ZnGaSnSb3 (Imm2)
functional: r²SCAN
lattice constant a: 4.432 Å
unit cell dimension b: 4.454 Å
lattice constant c: 18.69 Å

Cd3Zn3S2Se4 (Cm), point defect Hg_Zn (site 2 of 3), 1/9 substitution
functional: HSE06
calculated max. energy gap near EF: 1.846 eV
calculated gap between the highest occupied and lowest unoccupied levels: 1.846 eV